Simulation summary

Crystal  Symmetry  Case  Functional  Formation energy [eV/atom]
Fe0.5Cd0.5Pt  #123  random mixed crystal  r²SCAN  -0.30
SrCaPdAl  R3m  -  r2SCAN+rVV10  -0.47